Computed values

We ran AMSET without the carriers' screening of phonons (r2SCAN's bands fitted to HSE06's, with spin-orbit coupling) on Ag3TaTe4 (P-43m) (temperature: 600, bands: hse06, carriers: holes, doping: 19) and found that its μp at 600 K from AMSET is 69 cm²/(V s), its AMSET hole mobility along the second-best axis at 600 K is 69 cm²/(V s), its Fröhlich scattering fraction for holes in the impurity-free crystal at 600 K is 86 %, its Fröhlich scattering rate for holes in the pristine material at 600 K is 37.4 per ps, its hole drift mobility μ computed using AMSET at a carrier density of 10¹⁹ cm⁻³ and 600 K is 45 cm²/(V s) and its hole conductivity σp from AMSET (10¹⁹ holes/cm³, 600 K) is 72 S/cm.
We ran AMSET without the carriers' screening of phonons (r2SCAN's bands fitted to HSE06's, with spin-orbit coupling) on Li2Cu7NbV2Te12 (Cmm2, No. 35) (temperature: 600, bands: hse06, carriers: holes, doping: 19) and found that its μp at 600 K from AMSET is 41 cm²/(V s), its AMSET hole mobility along the second-best axis at 600 K is 59 cm²/(V s), its Fröhlich scattering fraction for holes in the impurity-free crystal at 600 K is 92 %, its Fröhlich scattering rate for holes in the pristine material at 600 K is 83.7 per ps, its hole drift mobility μ computed using AMSET at a carrier density of 10¹⁹ cm⁻³ and 600 K is 34 cm²/(V s) and its hole conductivity σp from AMSET (10¹⁹ holes/cm³, 600 K) is 55 S/cm.
We ran AMSET without the carriers' screening of phonons (r2SCAN's bands fitted to HSE06's, with spin-orbit coupling) on Y3Au3Sb4 (I-43d) (temperature: 600, bands: hse06, carriers: holes, doping: 19) and found that its μp at 600 K from AMSET is 27 cm²/(V s), its AMSET hole mobility along the second-best axis at 600 K is 27 cm²/(V s), its Fröhlich scattering fraction for holes in the impurity-free crystal at 600 K is 91 %, its Fröhlich scattering rate for holes in the pristine material at 600 K is 41.3 per ps, its hole drift mobility μ computed using AMSET at a carrier density of 10¹⁹ cm⁻³ and 600 K is 24 cm²/(V s) and its hole conductivity σp from AMSET (10¹⁹ holes/cm³, 600 K) is 38 S/cm.
When AgGaTe2 (I-42d, No. 122) (temperature: 600, bands: hse06, carriers: holes, doping: 19) is calculated with AMSET without the carriers' screening of phonons (r2SCAN's bands fitted to HSE06's, with spin-orbit coupling), the μp at 600 K from AMSET is 66 cm²/(V s), the AMSET hole mobility along the second-best axis at 600 K is 61 cm²/(V s), the Fröhlich scattering fraction for holes in the impurity-free crystal at 600 K is 91 %, the Fröhlich scattering rate for holes in the pristine material at 600 K is 52.4 per ps, the hole drift mobility μ computed using AMSET at a carrier density of 10¹⁹ cm⁻³ and 600 K is 48 cm²/(V s) and the hole conductivity σp from AMSET (10¹⁹ holes/cm³, 600 K) is 77 S/cm.
When Li2Ti2NiPdIn2 (P-4m2, No. 115) (temperature: 600, bands: hse06, carriers: holes, doping: 19) is calculated with AMSET without the carriers' screening of phonons (r2SCAN's bands fitted to HSE06's, with spin-orbit coupling), the μp at 600 K from AMSET is 27 cm²/(V s), the AMSET hole mobility along the second-best axis at 600 K is 28 cm²/(V s), the Fröhlich scattering fraction for holes in the impurity-free crystal at 600 K is 89 %, the Fröhlich scattering rate for holes in the pristine material at 600 K is 53.3 per ps, the hole drift mobility μ computed using AMSET at a carrier density of 10¹⁹ cm⁻³ and 600 K is 24 cm²/(V s) and the hole conductivity σp from AMSET (10¹⁹ holes/cm³, 600 K) is 39 S/cm.
When LiZr2Rh2CuPbSn (R3m, No. 160) (temperature: 600, bands: hse06, carriers: holes, doping: 19) is calculated with AMSET without the carriers' screening of phonons (r2SCAN's bands fitted to HSE06's, with spin-orbit coupling), the μp at 600 K from AMSET is 27 cm²/(V s), the AMSET hole mobility along the second-best axis at 600 K is 28 cm²/(V s), the Fröhlich scattering fraction for holes in the impurity-free crystal at 600 K is 92 %, the Fröhlich scattering rate for holes in the pristine material at 600 K is 73.9 per ps, the hole drift mobility μ computed using AMSET at a carrier density of 10¹⁹ cm⁻³ and 600 K is 25 cm²/(V s) and the hole conductivity σp from AMSET (10¹⁹ holes/cm³, 600 K) is 40 S/cm.
When hexagonal antiperovskite Ba3BiN is calculated with AMSET without the carriers' screening of phonons (r2SCAN's bands fitted to HSE06's, with spin-orbit coupling), the μp at 600 K from AMSET is 32 cm²/(V s), the AMSET-calculated p-type power factor maximized over carrier concentration at 600 K is 5.1 μW/(cm K²), the AMSET thermopower at 600 K for 10¹⁹ cm⁻³ hole doping is 271 μV K⁻¹, the ZT_max (p-type, T = 600 K, κph assumed) is 0.25, the AMSET hole mobility along the second-best axis at 600 K is 37 cm²/(V s) and the Fröhlich scattering rate for holes in the pristine material at 600 K is 168.4 per ps.